Calculated properties

Compound; Space group; Functional; Result
CuRhGeS4; #74; r2SCAN shifted to the HSE06 gap; "refractive index at 589 nm (along a) 4.12; refractive index at 589 nm (along b) 4.21; refractive index at 589 nm (along c) 3.93"
BaIrCuAl5; #44; r2SCAN meta-GGA; "permittivity at 633 nm (ε1) -6.7; permittivity at 633 nm (ε2) 19"